Formula, Symmetry, Theory, ρλ figure of merit along the worst transport axis [×10⁻¹⁶ Ω m²]
Ag₇Se₂S₂, "Cm, monoclinic", r2SCAN, 91.1
Mg₄PdZn₃, "P4/mmm, tetragonal", r2SCAN, 12.6
La₃SnC, "P1̄, triclinic", r2SCAN, 51.2
Ca5Al, Cmmm, r2SCAN, 38.7
MgCoGa2, P21/c, r2SCAN, 168
Ca₃Cu₂Au₄, "C2/m, monoclinic", r2SCAN, 26.3
YZr₂Cu₄Ge₄, "Immm, orthorhombic", r2SCAN, 33.0
Y₃RhGa₅, "P6̄2m, hexagonal", r2SCAN, 28.8